First-principles data

compound; symmetry; functional; remark; lead of parallel spins over the best other order [meV per magnetic atom]
Ni17Rh2O20; P-1; r2SCAN+U; -; -90
Fe10Pt17Al3; P2/m; DFT (r2SCAN); -; 39
Ni16VSi7O32; P-43m; r2SCAN+U; -; -11
Ba16LaCu7TaTe7O48; Cmmm; r2SCAN+U; the magnetic order is undecided; -13
Sr3Ru3O13; P-1; DFT (r2SCAN); the magnetic order is undecided; -9
Fe2Zn; C2/m; DFT (r2SCAN); -; 5
AgOsO3; F-43m; DFT (r2SCAN); -; -114
Cu19O10; P2/m; r2SCAN+U+rVV10; -; -7